First-principles data

Crystal, Space group, Functional, Cohesive energy per atom [eV per atom], expt.
hexagonal lanthanum(III) bromide, P6₃/m, r2SCAN+rVV10, 4.47, cohesive energy 4.32 eV per atom (heats of formation)
pentasilver orthoperiodate, R-3c, r2SCAN, 2.99, -
zircon-type ZrSiO₄, -, r2SCAN, 7.02, -
disilicon dinitride oxide, Cmc2₁, r2SCAN+rVV10, 6.29, -